Simulation summary

rev-vdW-DF2 predicts that HfCl4 (#13) (+2% (001) biaxial strain) has a d_max from Cl to its first coordination shell of 2.660 Å and an out-of-plane strain normal to (001) of -0.914 %.

r²SCAN+D3(BJ) predicts that AuCl3 (#14) (at 1.5 GPa) has a d_max from Cl to its first coordination shell of 2.347 Å and a (V − V0)/V0 of -8.344 %.

HSE gives Ca4H6BrCl (C2/m) (+3% uniaxial strain along [010]) a d_max from Cl to its first coordination shell of 3.342 Å and an average strain perpendicular to the loading direction of -0.741 %.

r²SCAN+D3(BJ) predicts that ScICl (#1) (+1.5% (001) biaxial strain) has a d_max from Cl to its first coordination shell of 2.687 Å.